DFT results

bare Rh(111), band of the antisymmetric Co-C stretch of CH bonded to two C and Co (2 modes per cell) at the reacting site after the step CoCp(CO)2 → Co(C5H5)(CO)* + CO*, 1.0 nm² cell | GGA-PBEsol (remark: not checked against measurements; the product may have lower forms) | per-cell infrared absorption intensity for light polarized normal to the surface 0.2 km/mol
β-Ga₂O₃, substitutional Ag on the Ga site (AgGa), charge -1, spin 1/2, on the Ga site with 6 O at a mean 2.00 Å, about C1 symmetry, nucleus: O with 2 Ga at 1.81 to 1.90 Å and 1 Ag at 2.15 Å, 2.15 Å from the atom with the most spin | HSE | ¹⁷O principal hyperfine coupling constant (smallest in magnitude) -25.5 MHz | principal component of A(¹⁷O) with the second-largest magnitude -25.6 MHz | ¹⁷O A-tensor eigenvalue of largest magnitude -88.0 MHz | core contribution to the ¹⁷O Fermi contact term 17.2 MHz
Al vacancy near the interface of SiO₂ deposited on the polar faces of Al₀.₂₅Ga₀.₇₅N, depth 1.4 Å in Al₀.₂₅Ga₀.₇₅N, interface 2 = N-polar (0001̄) Al₀.₂₅Ga₀.₇₅N meeting SiO₂, 4 N nearest neighbours | HISS (remark: one site in one model; the defect moves or rebonds away from this site; includes a wider rearrangement of the stack; the same calculation in HSE06 missed its lab check) | defect effective U parameter centered on charge state 0 0.05 eV | defect effective U parameter centered on charge state -1 0.32 eV
sulfur-vacancy–nitrogen complex near the interface of amorphous-SiO₂-capped monolayer MoS₂, within 1L MoS₂, 1.5 Å away from interface no. 1 | HISS (remark: one site in one model; not checked against measurements) | binding energy of N relative to a free N atom (positive if bound), charge state +1 before and after binding 5.43 eV | binding energy of N relative to a free N atom (positive if bound), charge state 0 before and after binding 5.40 eV | energy released on binding a free N atom, Fermi level at the valence band maximum of monolayer MoS₂ 5.40 eV | energy to remove the bound N as a free atom, with E_F at mid-gap in monolayer MoS₂ 5.67 eV